Computed values

transition-state theory on r²SCAN+rVV10 predicts that the reaction Mg-O + NH3 → Mg-NH2 + H-O of one molecule with one Mg-O bond in a-MgSiO₃ (a 1.88-Å bond chosen so that the product is low in energy, with 4 O on the attacked Mg and 1 Si plus 2 Mg on the leaving O at 118° and 119° to the bond) (remark: not checked against measurements; a learned potential made the glass; other bonds change too; the search is unsure in glasses with a metal; the attacked bond doesn't fully break; no tunnelling or back reaction) has a log10 of the reaction rate constant k in s⁻¹ at 400 °C, starting from the molecular precursor state beside the bond of -2.8, a decadic logarithm of the rate in s⁻¹, normalised per bond, with the dissolved molecules in equilibrium with 1 bar of gas at 400 °C of -2.9, a log10 of the reaction rate constant k in s⁻¹ at 900 °C, starting from the molecular precursor state beside the bond of 3.8 and a decadic logarithm of the rate in s⁻¹, normalised per bond, with the dissolved molecules in equilibrium with 1 bar of gas at 900 °C of 1.1.
RPBE+D4 gives diffusion of carbon in bulk ruthenium (remark: the same calculation in r2SCAN missed its lab check) a C interstitial migration energy barrier of 1.50 eV.
ωB97M-V//ωB97X-D3(BJ) gives the gas-phase abstraction Co(Me-amd)2 + H → Co(CH3NC(CH2)NCH3)(Me-amd) + H2 (Me-amd: N,N'-dimethylacetamidinate) (remark: this method missed its lab check on transition metals' reaction enthalpies; a ground state's spin is unsure) an enthalpy change from reactants to products at 298 K of -21.6 kJ/mol, a reaction Gibbs free energy (T = 100 °C, p = 1 bar) of -29.1 kJ/mol, a reaction Gibbs free energy (T = 200 °C, p = 1 bar) of -31.7 kJ/mol, a reaction Gibbs free energy (T = 300 °C, p = 1 bar) of -34.4 kJ/mol and a reaction Gibbs free energy (T = 400 °C, p = 1 bar) of -37.3 kJ/mol.
HSE06 predicts that Pt on Zr's site in monoclinic ZrO2 (space group P21/c) (charge -1, spin 1/2, about C1 symmetry, nucleus: O with 1 Pt at 2.12 Å and 3 Zr at 2.16 to 2.31 Å, 2.12 Å from the atom with the most spin) (remark: this charge is never the stable one) has an isotropic ¹⁷O hyperfine constant A_iso of -7.83 MHz, an anisotropic part b of the ¹⁷O hyperfine interaction (A∥ = a_iso + 2b) of -2.41 MHz, a nuclear quadrupole coupling constant of ¹⁷O of -4.02 MHz, an EFG asymmetry parameter η of 0.15, a net spin within the atom's Voronoi cell of 0.011 electrons and a net s-electron spin within the atom's projector augmented-wave sphere of 0.001 electrons.
rev-vdW-DF2//r²SCAN+rVV10 gives the reaction WCl5 → WCl4* + Cl* (dissociative adsorption) on bare Ag(111) facet (surface supercell of 1.15 nm²) (remark: not checked against measurements) a precursor-state adsorption energy before reaction (negative = bound) of -1.25 eV, an E_rxn (product vs. separated reactants) of -1.07 eV and an energy of reaction from isolated reactants to product, at the best site identified of -1.10 eV.
HSE06 ΔSCF on r²SCAN geometries predicts that a Ga atom (with a share of the trapped electrons; neighbours O at 1.91, 1.95 and 1.95 Å; nearest metal Ga at 2.48 Å; 4.45 Å from the defect) at an O vacancy holding one H (charge -1; as H on metal; the missing O was bonded to 1 In and 3 Ga; nearest metals Ga at 1.8 Å, Ga at 2.0 Å, In at 2.5 Å, Ga at 2.5 Å and Ga at 3.1 Å) in amorphous phase of In-Ga-Zn-O with 1:4:1 cation stoichiometry (remark: not checked against measurements; a learned potential made the glass; metals trap two of the electrons, and in HSE06 such forms are almost never as stable as charge +1; without the cell's charged background, about 0.2 eV higher per unit of positive charge) has a core-electron binding energy shift ΔCEBE of Ga 2p from the Ga mean in the defect-free film of -0.66 eV.
r²SCAN-D4/SMD//B3LYP-D4 with 12 explicit outer waters gives the reaction [Ir(H₂O)₆]³⁺ + C₃H₄N₂ ⇌ [Ir(C₃H₄N₂)(H₂O)₅]³⁺ + H₂O in aqueous solution (ligand, in any protonation state: imidazole) (remark: the same calculation in ωB97M-V/SMD missed its lab check; the method's mean absolute error on like measurements is 2.9 log units; a structure keeps a stray imaginary mode) a log K for binding at 25 °C of 12.4.
r2SCAN gives a Zn atom (bonded to 4 O; to 5 O without the defect; 3.16 Å from the defect) at an O vacancy holding one H (charge -1; as H on metal; the missing O was bonded to 4 In; nearest metals In at 2.0 Å, In at 2.2 Å, In at 2.3 Å, In at 2.4 Å and Zn at 3.3 Å) in amorphous indium zinc oxide with an atomic In:Zn ratio of 5:1 (remark: not checked against measurements; a learned potential made the glass; it may ionize in a larger cell; metals trap two of the electrons, and in HSE06 such forms are almost never as stable as charge +1; without the cell's charged background, about 0.2 eV higher per unit of positive charge; with the core hole its sign may differ) a ΔE_B(Zn 1s, initial state) with respect to the pristine-film Zn average of 0.29 eV and an initial-state Zn 1s core-level binding energy shift relative to the same atom in the defect-free structure of 0.04 eV.
rev-vdW-DF2 gives the reaction MoH2(EtCp)2* → MoH2(cyclo[C(CH2CH2)CHCHCHCH])(EtCp)* + H* on Mo(110) precovered with 9.1 O per nm² (1.75 nm² cell) (remark: this method missed its lab check on clean surfaces' barriers; an adsorbate's ring lies on the surface, and has nearly left its metal) an activation energy from the adsorbed reactant of 0.99 eV.
PBEsol ΔSCF on r²SCAN+rVV10 geometries gives a C atom (bonded to H and 2 C, and to Cu of the surface; one of 3 alike) of intact adsorbed Ru(EtCp)2 on bare (100)-oriented copper surface (at a coverage of 0.99/nm²) (remark: not checked against measurements; partly dissociated, with a bond stretched by over 18%) a core-level C 1s binding-energy shift (relative to C bonded to H, 2 C and Ru in gaseous Ru(EtCp)2, a mean over 3 such atoms, after adding the adsorbate-free surface's work function) of -0.92 eV.
PBEsol ΔSCF on r²SCAN+rVV10 geometries gives a surface Co atom (bonded to 9 Co, and to Al of the adsorbate; 0.2 Å below the adsorbate-free surface's top heavy atom) beside intact adsorbed AlCl3 on bare (0001)-oriented cobalt surface (at a coverage of 1.19/nm²) (remark: its lab check passed, but had no case like this; its calibration, in a metal, may not carry over; at best metastable, as a reacted form is lower; about the mean of a spin-split line) a Co 2p3/2 core-level binding energy relative to E_F (calibrated against one experimental peak) of 778.22 eV.
r²SCAN+rVV10 gives a single Ni adatom on Ta(110) under 3% of biaxial tension (remark: this method missed its lab check on metal adatoms; the program warned about an electronic state) an adatom adsorption energy, E_ads = E(slab+atom) − E(slab) − E(atom) of -4.935 eV.